Computed values

Task: estimate the rev-vdW-DF2 result for CCN adsorbed on Ir(211).
Answer: shortest C–Ir bond length between adsorbate and surface 2.02 Å, shortest N–Ir bond length between adsorbate and surface 2.07 Å, C–C bond length in the adsorbate 1.37 Å and C–N bond length in the adsorbate 1.21 Å